- tetragonal zirconium lead oxide (Zr₆Pb₂O) [P4/mnc]: DFT-r2SCAN ε_2 at 0.5 eV excluding the intraband (Drude) term 55, ε_2 at 0.75 eV excluding the intraband (Drude) term 59, ε_2 at 1 eV excluding the intraband (Drude) term 49, ε_2 at 1.25 eV excluding the intraband (Drude) term 38, ε_2 at 1.5 eV excluding the intraband (Drude) term 28, ε_2 at 2 eV excluding the intraband (Drude) term 16
- LaScNi2Si4 [Amm2]: DFT-r2SCAN ε_2 at 3 eV excluding the intraband (Drude) term 14, ε_2 at 5 eV excluding the intraband (Drude) term 11